DFT results

At the LDA on rescaled PBEsol geometries level, the step along [011] on the Al-terminated (100) surface of RuAl (Pm-3m) (unreconstructed, one layer high, from the vicinal (5 -1 1) surface with terraces 10.5 Å wide, second lowest-energy edge termination in PBEsol at midway chemical potentials, whose least coordinated atom is Al with 4 neighbours, with 1 more Al atom per period than the crystal and its terraces would have) (remark: such dipoles came out smaller than the few measured ones) shows a dipole moment per step-edge period μ_step (positive for a work function decrease) of -0.617 D.
According to LDA on r²SCAN+rVV10 geometries, an M-phase (P21/c) HfO2 (001) film with 8 layers of metal ions and vacuum on both sides (with 2 H2O taken up on each face per 26 Å² cell) (remark: not checked against measurements; sensitive to the arrangement of H) has an absolute vacuum-level difference between the two surfaces of 0.00 eV.
According to HSE06+rVV10 on r²SCAN+rVV10 geometries, one tin atom on an unsupported 1T-phase SnS2 monolayer with one sulfur vacancy on the upper side (remark: the same calculation in r2SCAN+rVV10 missed its lab check) has an energy of the transition state for crossing the sheet, with the free atom as zero of -1.16 eV and an energy at the top of the pass-through path measured from the adatom state on the pristine monolayer of 1.11 eV.
At the PBEsol on r²SCAN geometries level, substitutional Ag solute on the Cu site at a coherent (111) twin boundary in Cu (Fm-3m) (remark: not checked against measurements) shows a segregation energy at the site closest to the fault plane (negative = bound) of -0.011 eV.
At the optB88-vdW//r²SCAN+rVV10 level, the reaction [C6H5N]H* + HfCl4 → [C6H5N]HfCl3* + HCl at a full inhibitor layer of aniline (bound by aniline + OH* → C6H6N* + H2O; 2.3 per nm²), less one molecule per cell, on hydroxylated monoclinic ZrO2(-111), with 4.5 bridging OH per nm² (1.33 nm² cell) (remark: not checked against measurements) shows a reaction energy from the separated reactants to the separated products of -1.24 eV.
At the DD-PBE0 level, H_O (one H on an O site) in amorphous In-Ga-Zn oxide with In:Ga:Zn = 3:1:2 (mean over sites, Fermi level at the conduction band minimum, against ½O2 and ½H2) (remark: a learned potential made the glass; not checked against measurements; some of its traps are shallow in r2SCAN, and may ionise in a larger cell) shows an energy required to form the defect in charge state -1 of 4.41 eV.
At the PBEsol on r²SCAN+rVV10 geometries level, a free-standing (001) film of 6 cation layers cut from polar orthorhombic (Pca21) Hf0.5Zr0.5O2 (polar axis c, Hf and Zr in alternate planes, with 1 HF taken up on each face per 26 Å² cell, faces named by its polarization as cut) (remark: not checked against measurements; the film left that phase as it relaxed, and what it became depends on the search) shows a slab energy in excess of the bulk crystal and free HF at 0 K, divided by the total area of both surfaces of 0.360 J/m² and an energy above the monoclinic bulk (space group P21/c), with HF referenced to the free molecule at 0 K of 154.9 meV per cation.
At the r²SCAN+rVV10//rev-vdW-DF2 level, CHOH(ads) → COH(ads) + H(ads) on Si-terminated tetragonal WSi2(112) (remark: the same calculation in rev-vdW-DF2 missed its lab check; the surface itself rearranges) shows an activation barrier relative to the adsorbed reactant of 1.24 eV.
According to transition-state theory on rev-vdW-DF2//r²SCAN+rVV10, the reaction O-HfBr3* + H → O-HfBr2* + HBr (ligand's removal by a hydrogen atom; following O-H* + HfBr4 → O-HfBr3* + HBr; the grafted Hf is bonded to one O and one OH of the surface) on α-cristobalite SiO2(101) with 4.9 single silanols per nm² (1.63 nm² cell) (remark: not checked against measurements; a lower path may exist; the products lie above the transition state) has a log10 of the number of barrier crossings per second per free site from the gas at 1 Torr, 100 °C of -0.8, a log10 of the number of barrier crossings per second per free site from the gas at 1 Torr, 200 °C of 0.4, a log10 of the number of barrier crossings per second per free site from the gas at 1 Torr, 300 °C of 1.2 and a log10 of the number of barrier crossings per second per free site from the gas at 1 Torr, 400 °C of 1.8.
At the RPBE//r²SCAN+rVV10 level, the etch reaction AlF3(s) + HNMe2(g) → AlF2(NMe2)(g) + HF(g) of periodic bulk crystal of AlF3 (R-3c) (remark: only r2SCAN+rVV10 has a lab check's verdict) shows a net reaction energy per atom removed of 2.73 eV.
According to r²SCAN+rVV10, ferroelectric orthorhombic (Pca2_1) HfO2(111) sandwiched between short-circuited Cu(111) electrodes (6 cation planes thick, fcc Cu strained to fit the film, abrupt single-domain model, polarization counted from cubic fluorite) (remark: not checked against measurements) has a minor principal strain imposed on the electrode to fit the film (positive in tension) of -6.2 % and a first principal strain ε_1 of the electrode lattice-matched to the film (tension positive) of -3.7 %.
At the r²SCAN on r²SCAN+rVV10 geometries level, a C atom (bonded to 2 H, C and Ga; C-C 1.52 Å, C-Ga 1.99 Å) of intact adsorbed GaEt3 on clean (110)-oriented NiAl surface (coverage 1.08 per nm²) (remark: at best metastable, as a reacted form is lower) shows an atoms-in-molecules (AIM) charge on C in the ground state of -0.30 e, a C Bader charge (core-hole state, incl. hole charge) of -1.14 e and a gain in QTAIM electron population of the adsorbate due to the core hole (exaggerates the charge transfer) of 0.53.
According to rev-vdW-DF2, the reaction Ru(cyclo[C(CHCH3)CHCHCHCHCH])(CH2CHCHCH2)* → Ru(CH2CHCHCH2)* + cyclo[C(CHCH3)CHCHCHCHCH]* on Ru(0001) (remark: the saddle has no imaginary mode on a rigid slab; the barrier may be too low, as DFT didn't follow the whole path) has a d_TS(Ru-C), breaking bond of 2.99 angstrom, a q_Bader(ads) at the TS of -0.73 e and a change in forward activation energy on including zero-point energy of 0.01 eV.
According to r2SCAN, an O atom (bonded to 1 Ga and 2 Zn; 3.76 Å from the defect) at an O vacancy (charge 0; the missing O was bonded to 3 In and 1 Ga; nearest metals In at 1.8 Å, In at 2.0 Å, In at 2.2 Å, Ga at 2.4 Å and Ga at 3.3 Å) in amorphous-phase InGaZnO4 (remark: such values missed their lab check; a learned potential made the glass) has a ¹⁷O quadrupolar coupling constant C_Q of 4.31 MHz and a quadrupolar asymmetry parameter η_Q of 0.56.
According to r2SCAN, a Zn atom (bonded to 4 O; 3.73 Å from the defect) at an O vacancy holding two H (charge 0; as two H on metals; the missing O was bonded to 3 In; nearest metals In at 2.0 Å, In at 2.1 Å, In at 2.3 Å, In at 2.8 Å and In at 3.3 Å) in amorphous In-Zn oxide (In:Zn = 5:1) (remark: not checked against measurements; a learned potential made the glass; with the core hole its sign may differ) has an initial-state Zn 1s core-level shift (CLS) from the mean Zn binding energy in the defect-free film of 0.08 eV and a Zn 1s BE shift (initial state only, same atom, defective minus pristine) of 0.06 eV.
According to r²SCAN+rVV10, the reaction SiHCl* → SiCl* + H* (decomposition of an adsorbed fragment; the group's H moves to a surface Si atom that is bonded to its site) bridging neighbouring atoms of two dimers in one row (Si and Si) on otherwise clean Si(001)-2×1 (2.36 nm² cell) (remark: not checked against measurements) has a reaction energy for forming the product at the most favourable site found of -0.41 eV.
According to transition-state theory on ωB97M-V//r²SCAN+rVV10, tetraisopropoxohafnium adsorbed on a full inhibitor layer of acetylacetone (enol) (bound by Hacac + NH2* → C5H7O2* + NH3; 3.4 per nm²), less one molecule per cell, on amorphous Si3N4 surface with 4.3 NH2 nm⁻² and 4.3 NH nm⁻² (1.16 nm² cell) (remark: not checked against measurements; crowded by its periodic images; one patch of a glass that a learned potential made; the slab has a lower form; with estimated vibrations) has an Arrhenius activation energy of molecular desorption at 250 °C of 1.40 eV, a 150 °C rate constant for desorption as the intact molecule, as log10(k/s⁻¹) of 6.5, a 250 °C rate constant for desorption as the intact molecule, as log10(k/s⁻¹) of 9.7 and a 350 °C rate constant for desorption as the intact molecule, as log10(k/s⁻¹) of 11.9.
At the r²SCAN+rVV10//rev-vdW-DF2 level, a (101)-oriented surface of NiSi (Pnma) (outer planes as cut: Ni/Ni/Si/Si at depths of 0.0/0.1/0.2/0.8 Å, axes: 5.2 × 3.4 × 5.6 Å) (remark: not checked against measurements) shows a γ_surf of 2.30 J/m².
At the RPBE level, the fcc Rh(111) / 12.4 S atoms per nm² / fcc Rh(111) junction (listed from the bottom up, close-packed rows parallel, the two leads twinned) (remark: the same calculation in r2SCAN missed its lab check; an idealized interface; the parted faces rebuild; a small or negative work is unsure; a lower structure may exist) shows a W_sep at the weakest cut of 0.08 J/m².
According to r²SCAN+rVV10, the etch step *WF + *F → WF2(g) (the W is an adatom, and takes F from the terrace) on (110) surface of tungsten carrying 3.5 F per nm² on the terrace (1.13 nm² cell) (remark: not checked against measurements; its electronic state is in doubt) has a maximum energy climb along the path through desorption, from any state to a later one of 6.55 eV.
According to PBEsol, Pca2₁ ZrO2 with 3.12% Al on cation sites and 1.56% F on anion sites (stress-free, one quasi-random Zr31AlO63F cell, single domain, axis 1 the long one and 3 along the polarization as counted from fluorite) (remark: not checked against measurements) has a piezoelectric stress constant e33 of -1.55 C m⁻², a piezoelectric stress constant e31 of -1.78 C m⁻², a piezoelectric stress constant e32 of -1.85 C m⁻², a piezoelectric stress constant e15 of -0.32 C m⁻² and a piezoelectric stress constant e24 of 0.76 C m⁻².
At the PBEsol at r²SCAN's lattice level, a substitutional C impurity at the N site paired with a substitutional C impurity at the N site in Si2N2O (Cmc2_1) (charge 0, C1 symmetry, atom: one of the defect's two C, with 3 Si as neighbours) shows an Einstein frequency along the stiffest axis (all other atoms fixed) of 899 1/cm.
At the r²SCAN+rVV10 level, wurtzite AlN with Ca on 8.33% of the cation sites and Zr on 8.33% of the cation sites (stress-free, one quasi-random Al40Ca4Zr4N48 cell, lowest unconstrained path found for polarization reversal in 48 formula units) (remark: not checked against measurements) shows a polarization switching barrier of 71.4 meV per formula unit.
According to LAK on r²SCAN geometries, an O atom (bonded to 3 In and 1 Ga; 2.43 Å from the defect) at an O vacancy (charge +2; the missing O was bonded to 2 In and 1 Ga; nearest metals In at 2.3 Å, Ga at 2.4 Å, In at 2.4 Å, In at 2.7 Å and Ga at 3.5 Å) in a-In–Ga–Zn–O with cation ratio In:Ga:Zn = 2:1:1 (remark: such values missed their lab check; a learned potential made the glass; includes a lasting rearrangement of the glass) has a ¹⁷O quadrupolar coupling constant C_Q of 3.53 MHz.